Calculated properties

When TiGe2 on top of InP (001) is calculated with DFT-r2SCAN, the interface energy is 0.81 J/m2.